Simulation summary

| compound | symmetry | functional | remark | magnetic moment [μB per atom] |
|---|---|---|---|---|
| Ba3SrGe2 | P-62m | r²SCAN | - | 0.00 |
| orthorhombic KThCuPo₃ | Cmcm | r2SCAN+rVV10 | - | 0.00 |
| orthorhombic ThMnSi | Pnma | SCAN | - | 0.00 |
| tetragonal CsRhPtGe₂ | I4̄m2 | r²SCAN | - | 0.00 |
| hexagonal CoCrO₄ | P622 | r2SCAN+U+rVV10 | - | 0.00 |
| Ti2BCl2 | R-3m | r2SCAN+rVV10 | - | 0.00 |
| monoclinic ZnF₂ | P2₁/m | HSE | - | 0.00 |
| orthorhombic Ni₁₁Ge₂BTe₃ | Amm2 | r²SCAN | the magnetic order is undecided | 0.06 |
| hexagonal KTa₃Si₆N₁₂ | P6̄2m | r2SCAN+rVV10 | - | 0.00 |
| tetragonal La₂CoCuGe₂N₂ | P4̄m2 | GGA-PBEsol | the magnetic order is undecided | 0.00 |
| tetragonal NbReO₆ | P4̄2₁m | r2SCAN+rVV10 | - | 0.00 |
| rhombohedral Pb₃O₂(OH)₂ | R3c | vdW-DF-cx | - | 0.00 |
| cubic TiIrP | F4̄3m | r²SCAN | - | 0.00 |
| rhombohedral Ag₄ScSn₃Te₈ | R3̄m | r²SCAN | - | 0.00 |
| tetragonal Ta₅H₄S₂ | I4/mmm | r²SCAN | - | 0.00 |
| orthorhombic BeSiN2 | Pna21 | HSE | - | 0.00 |
| rhombohedral MnPd₆Pb | R3̄m | r²SCAN | - | 0.61 |
| NaLa3Zn4Sn4 | P-6m2 | GGA-PBEsol | - | 0.00 |
| B2 AuCd | Pm3̄m | r²SCAN | - | 0.00 |
| monoclinic Mg₃Ge₃V₂O₁₂ | C2/m | r2SCAN+U | - | 0.00 |
| CaNiP2O7 | P-1 | r2SCAN+U | - | 0.00 |
| rhombohedral GaGeSe | R3̄m | r2SCAN+rVV10 | - | 0.00 |
| triclinic Sr₄Ag₆HgCd(AsO₄)₆ | P1 | r2SCANh | - | 0.00 |
| K2MgO2 | Ibam | HSE | - | 0.00 |